Calculations on MgZnBe2Se4 (I-42m) with r2SCANh yield a ΔH$_f$ of -1.0 eV/atom.
With r2SCAN+D4, we obtain for Te$_2$BrCl (C2/m, No. 12) a ΔH$_f$ of -0.4 eV/atom.
Calculations on LiBe$_5$H$_{11}$ (C222$_1$, No. 20) with PBEsol yield a ΔH$_f$ of -0.1 eV/atom.
With r2SCAN+rVV10, we obtain for Pb$_2$ZnWO$_6$ (Pmn2$_1$, No. 31) a ΔH$_f$ of -1.8 eV/atom.
With PBE, we obtain for Rb2TiMoF6 (Fm-3m) a ΔH$_f$ of -2.3 eV/atom.
With r2SCAN, we obtain for YCd$_2$ (P$\bar{3}$m1, No. 164) a ΔH$_f$ of -0.3 eV/atom.
Calculations on Cs$_2$CoVCl$_6$ (Pmma, No. 51) with r2SCAN yield a ΔH$_f$ of -1.8 eV/atom.
With r2SCAN+rVV10, we obtain for Tl$_2$MgS$_2$ (P$\bar{3}$m1, No. 164) a ΔH$_f$ of -0.9 eV/atom.
With rev-vdW-DF2, we obtain for vacancy-ordered double perovskite Cs$_2$PtI$_6$ a ΔH$_f$ of -0.9 eV/atom.
Calculations on CaCu$_2$O$_3$ (Pmmn, No. 59) with r2SCAN yield a ΔH$_f$ of -1.6 eV/atom.
Calculations on WFeP (Pnma) with PBE yield a ΔH$_f$ of -0.5 eV/atom.
Calculations on CsPt (P6$_3$/mmc, No. 194) with r2SCAN+rVV10 yield a ΔH$_f$ of 0.0 eV/atom.
With r2SCAN, we obtain for Na$_2$HgPb (Cmcm, No. 63) a ΔH$_f$ of -0.2 eV/atom.
With r2SCAN, we obtain for U$_2$Hf (P6/mmm, No. 191) (spin-restricted) a ΔH$_f$ of 0.1 eV/atom.
Calculations on tetragonal BiOI (P4/nmm) with r2SCAN+D3 yield a ΔH$_f$ of -1.1 eV/atom.
Calculations on Bi$_3$O$_3$(OH)F$_2$ (P1, No. 1) with r2SCAN yield a ΔH$_f$ of -1.6 eV/atom.